Compound	Space group	Method	ΔH_mix relative to ZnSe (F-43m) and ZnS (F-43m) [meV per atom]
cubic ordered ZnSe0.75S0.25	P-43m	PBE	7.339